Computed values

* gas-phase dissociation SiMeCl⁻ → SiMe + Cl⁻: ωB97M-V//ωB97X-D3(BJ) (remark: not checked against measurements) dissociation energy at 0 K 1.77 eV
* the gas-phase dissociation In(OMe)⁺ → In + OCH3⁺ (rearranged): ωB97M-V//ωB97X-D3(BJ) (remark: not checked against measurements) dissociation energy at 0 K 2.27 eV
* gas-phase fragmentation of the rearranged MnO2F⁺ cation to F⁺ and neutral MnO2: ωB97M-V//ωB97X-D3(BJ) (remark: not checked against measurements; unsure, as CCSD(T) disagrees; spin-contaminated) dissociation energy at 0 K 12.38 eV
* CS2⁺ → CS⁺ + S (gas phase): ωB97M-V//ωB97X-D3(BJ) (remark: not checked against measurements) dissociation energy at 0 K 6.10 eV
* FSO3H⁺ → HOSFO⁺ + O (gas phase), parent molecule: fluorosulfonic acid: ωB97M-V//ωB97X-D3(BJ) (remark: not checked against measurements) dissociation energy at 0 K 3.42 eV
* gas-phase dissociation Si(OH)2(OEt)2⁺ → Si(OH)2(OEt)⁺ + OEt: ωB97M-V//ωB97X-D3(BJ) (remark: not checked against measurements; a structure keeps a stray imaginary mode) dissociation energy at 0 K 2.05 eV
* gas-phase dissociation B(OiPr)⁺ → B + OiPr⁺ (rearranged): ωB97M-V//ωB97X-D3(BJ) (remark: not checked against measurements) dissociation energy at 0 K 3.33 eV
* gas-phase SiH3 elimination from Co(SiH3)(CO)3⁻ yielding Co(CO)3⁻: ωB97M-V//ωB97X-D3(BJ) (remark: not checked against measurements; the double hybrid and the other functionals disagree) dissociation energy at 0 K 2.78 eV
* gas-phase dissociation WO2(OiPr)2⁻ → WO2(OiPr)⁻ + OiPr: ωB97M-V//ωB97X-D3(BJ) (remark: not checked against measurements) dissociation energy at 0 K 3.58 eV
* the gas-phase dissociation Ir(thd)(CO)2⁻ → Ir(thd)(CO)⁻ + CO, thd: 2,2,6,6-tetramethyl-3,5-heptanedionato: ωB97M-V//ωB97X-D3(BJ) (remark: not checked against measurements) dissociation energy at 0 K 1.79 eV
* the gas-phase dissociation Ru(C4H6)(CO)⁺ → Ru(CO) + 1,3-C4H6⁺, ligand: butadiene: ωB97M-V//ωB97X-D3(BJ) (remark: not checked against measurements; unsure, as CCSD(T) disagrees) dissociation energy at 0 K 4.32 eV
* the gas-phase dissociation Si(SiH3)2⁺ → Si(SiH3)⁺ + SiH3: ωB97M-V//ωB97X-D3(BJ) (remark: not checked against measurements) dissociation energy at 0 K 2.38 eV